Simulation summary

| crystal | system | theory | remark | area share of the (100) faces [%] | area share of the (110) faces [%] |
|---|---|---|---|---|---|
| Wulff shape of rock salt (Fm-3m) ZnO | with water at a chemical potential of -1.5 eV from a free molecule's energy at 0 K, built from the faces (100), (110) | r2SCAN+rVV10 | not checked against measurements | 100 | 0.0 |